Calculated properties

formula	symmetry	system	method	result
tetragonal MnFeCoPd	P4mm, tetragonal	(110) slab, 7.7 Å thin film	HSE	net magnetic moment μ 2.33 μB/atom
hexagonal YSeF	P63/mmc, hexagonal	(10-10) slab, 3.5 Å thin film	vdW-DF-cx	calculated bandgap 2.09 eV